compound  symmetry  system  method  result
orthorhombic Cd3MgSeTe3  #25  under uniaxial strain of -2% in the [010] direction  r²SCAN  computed lowest direct bandgap 1.281 eV
tetragonal CuPdSnZn  #119  -  r2SCAN+SOC  volume per atom 15.4 A^3/atom